First-principles data

clean Cu(111) surface, surface Cu atom (bonded to 9 Cu, and to N of the adsorbate; 0.2 Å above the adsorbate-free surface's top heavy atom; one of 2 alike) beside intact adsorbed SiMe2(NMe2)2, at a coverage of 1.14/nm²
functional: r2SCAN ΔSCF on r2SCAN+rVV10 geometries
remark: its lab check passed, but had no case like this
Cu 2p3/2 XPS peak position on a Fermi-referenced binding-energy scale calibrated with one measured line: 932.45 eV
Cu 2p3/2 chemical shift referenced to the substrate's own Cu 2p3/2 line: -0.35 eV
initial-state part of BE(Cu 2p3/2) − BE(substrate Cu 2p3/2): -0.39 eV
final-state term of ΔE_B(Cu 2p3/2) relative to the substrate peak: 0.04 eV

Cu on Pt's site in free-standing monolayer 1T-PtSe2
functional: r2SCAN+rVV10 with spin–orbit coupling
remark: such values missed their lab check
trap level E_t − E_v (-/2-): 2.03 eV
trap depth E_c − E_t (-/2-): -0.63 eV
Fermi-level position of the -1/-2 charge-state transition, with the vacuum level as zero: -3.72 eV

otherwise clean Si(001)-2×1 having one C atom as dimer partner of the first atom, reaction H* + H* → H2(g) (recombinative desorption) at neighbouring atoms of two dimers in one row (Si-H and Si-H), 2.36 nm² simulation cell
functional: r2SCAN+rVV10
remark: this method missed its lab check on barriers
forward reaction barrier, E_a,fwd: 2.17 eV
activation energy of the reverse reaction starting from the adsorbed products: 0.43 eV

Sr + W system (two neutral atoms in free space), for the lowest state found, signed by the polarity of the tungsten end
functional: scalar-relativistic r2SCAN
dipole moment at R = 1.4 Å: -0.64 D
dipole moment at R = 1.5 Å: -1.00 D
dipole moment at R = 1.6 Å: -1.61 D
dipole moment at R = 1.8 Å: -3.13 D
dipole moment at R = 2 Å: -5.45 D
dipole moment at R = 2.2 Å: -5.26 D

substitutional In at a site 3.0 Å below the Mo(100) surface
functional: RPBE on rescaled rev-vdW-DF2 geometries
remark: the same calculation in rev-vdW-DF2 missed its lab check on pure metals
E_subst for In replacing Mo, with μ(In) = E(InH3, gas) − (3/2)E(H2, gas) and μ(Mo) = E(solid Mo) per atom: -0.65 eV
E_seg (vs. equivalent site 4.6 Å deep, negative when this site is preferred): -0.42 eV

a shorted capacitor of wurtzite AlN (0001) between Ir(001) electrodes, 8 cation planes thick, fcc Ir strained to fit the film, abrupt single-domain model, at the interface that the polarization points toward
functional: r2SCAN+rVV10
remark: not checked against measurements
interfacial Al–Ir contact density (Al in the film, Ir in the electrode): 17.2 per nm²
minimum distance between Al in the film and Ir in the electrode: 2.54 Å
mean separation of film Al and electrode Ir atoms in contact across the interface: 2.70 Å

pristine m-ZrO2(-111), ordered monolayer of the sulfonic acid C8H18O3S (R-SO3H → RSO3* + H*, R = octyl, H* on a surface anion)
functional: rev-vdW-DF2
remark: not checked against measurements; a small difference, which magnifies errors
reaction energy ΔE_r per molecule inserted into the monolayer (from 2.25 to 4.51 molecules/nm², negative if downhill): -2.0 eV

amorphous ternary oxide containing gallium and zinc in a mole ratio of 2 to 1, O atom (bonded to 2 Ga and 2 Zn at 1.87 to 2.09 Å), defect-free quenched configuration #2
functional: LAK on r2SCAN geometries
remark: such values missed their lab check; a learned potential made the glass
nuclear quadrupole coupling constant C_Q of ¹⁷O: 3.37 MHz